{"formula": "KV6S8", "sg": "P-3", "xc": "r2SCAN meta-GGA", "calculated minimum direct band gap [eV]": 0.44}
{"formula": "Ba2YGaO5", "sg": "P2_1/c, monoclinic", "xc": "HSE06 hybrid DFT", "calculated minimum direct band gap [eV]": 5.20, "calculated band-gap energy (incl. SOC) [eV]": 5.18}